DFT results

the reaction CH3NH2* → CH3* + NH2* on Ru(0001)
functional: rev-vdW-DF2
remark: not checked against measurements
reaction energy (each species adsorbed separately): -0.43 eV

the reaction CCHCHCCCHO* → CCHCHCCCO* + H* on Mo(111)
functional: optB88-vdW//rev-vdW-DF2
remark: not checked against measurements
reaction energy (each species adsorbed separately): -0.21 eV